First-principles data

* Fe$_{2}$CrCSn (P4/mmm, No. 123), -2% (001) biaxial strain: r2SCAN meta-GGA total magnetic moment per atom 1.24 μB per atom
* ordered MnCo$_{2}$Si$_{0.5}$Ge$_{0.5}$ (P4/mmm, No. 123), +2% (001) biaxial strain: MVS total magnetic moment per atom 1.31 μB per atom
* ordered Cd$_{0.25}$Hg$_{0.75}$S$_{0.75}$Te$_{0.25}$ (R3m, No. 160): Stillinger-Weber (force field) (remark: without LO-TO splitting) maximum zone-center phonon frequency (no LO-TO splitting) 347 cm⁻¹
* Co$_{6}$Rh$_{3}$PtRu$_{4}$ (Pm, No. 6): GGA-PBEsol electronic DOS in a window of about ±0.4 eV centered on the Fermi energy 1.235 states/eV per atom, spin polarization P close to the Fermi level -24.07 %, largest on-site spin moment 1.822 Bohr magnetons
* HfRu3C (Pm-3m), +0.8% biaxial strain in the (110) plane: GGA-PBEsol electronic DOS in a window of about ±0.2 eV centered on the Fermi energy 0.287 states/eV per atom, E$_{strained}$ − E$_{unstrained}$ 2.908 meV per atom, mean in-plane normal stress in the tension-positive convention 4.521 GPa
* Fe$_{4}$ULiP$_{4}$ (Cmmm, No. 65): r2SCAN meta-GGA electronic DOS in a window of about ±0.2 eV centered on the Fermi energy 0.643 states/eV per atom
* WAu3 (Pmmn), +1.5% uniaxial strain along [010], other dimensions held: r2SCAN meta-GGA electronic DOS in a window of about ±0.2 eV centered on the Fermi energy 1.040 states/eV per atom, E$_{strained}$ − E$_{unstrained}$ 2.563 meV per atom, stress along the uniaxial loading direction (positive for tension) 3.173 GPa
* AcCsSe$_{2}$ (P6$_{3}$/mmc, No. 194): HSE06 hybrid DFT V/N 38.7 Å³ per atom
* Mg$_{3}$Cu$_{2}$Mn$_{3}$ (Immm, No. 71): PET-OMat-S (machine-learned potential) V/N 15.5 Å³ per atom
* Al$_{3}$CuCo$_{3}$ (R3m, No. 160), +1.5% axial strain in the [0001] direction: GGA-PBEsol (remark: doubtful) total magnetic moment per atom 0.35 μB per atom
* MoTi$_{5}$CrN$_{7}$ (R3m, No. 160): PET-OMat-S (machine-learned potential) B$_{0}$ 274 GPa
* infinite-layer CuSrO$_{2}$, +0.75% axial strain in the [001] direction: GGA-PBEsol electronic DOS in a window of about ±0.2 eV centered on the Fermi energy 0.179 states/eV per atom, average v$_{F}$ 6.729 10⁵ m/s, E$_{strained}$ − E$_{unstrained}$ 0.278 meV per atom, stress along the uniaxial loading direction (positive for tension) 1.199 GPa